{"compound": "N-doped Σ5 (210)[001] symmetric tilt grain boundary of bcc W", "system": "0.90 nm² per solute atom", "method": "r2SCAN", "remark": "this method missed its lab check", "segregation energy from an interstitial site in bulk W (negative if bound) (most stable site) [eV]": -2.95}